crystal, space group, case, theory, remark, surface energy [J/m2]
LaYInGa, P4mm, "(110) surface, 7.8 Å film", optPBE-vdW, doubtful: it includes the strain energy of another functional's geometry, 1.0
Ti4Mo, I4/m, "(110) surface, 10.1 Å film", HSEsol, doubtful: it includes the strain energy of another functional's geometry, 1.8